Simulation summary

Formula, Space group, System, Method, Remark, Computed band gap [eV]
In4NPAs2, "P1, no. 1", "ordering with Cm symmetry, 54% of pairs unlike", DFT (PBE), doubtful: it relaxed to a cell whose proportions differ from the given one's by over 8%, 0.00